Calculated properties

Crystal & System & Method & Remark & Shortest bond length Ti-Si [Å] & Longest bond length Ti-Si [Å] & Bond length Ti-O (to the adsorbate) [Å] \\
\hline
pristine (001) facet of C54-type TiSi2 & surface Ti atom (bonded to 6 Si, and to O of the adsorbate; 0.2 Å below the adsorbate-free surface's top heavy atom) beside reacted O2 (split into 2 × O (on Si and Ti)), coverage 0.64 per nm² & r2SCAN+rVV10 & the thin slab distorts; the surface is metastable, as it has a lower form; other products may be lower & 2.49 & 2.74 & 2.08 \\